Crystal & Space group & Method & Calculated energy gap [eV] \\
\hline
SrLu3AlSiO9 & P21/c & HSE & 5.9 \\